Calculated properties

At the HISS level, a Se vacancy with added 2 H near the interface of amorphous HfO2 on monolayer WSe2 (1.6 Å from interface 1 in monolayer WSe$_2$) (remark: one site in one model; shallow levels aren't counted) shows a most stable charge state for E$_F$ at the valence band maximum of monolayer WSe$_2$ of 2 e and a stable charge state with the Fermi level at the conduction band minimum of monolayer WSe$_2$ of -3 e.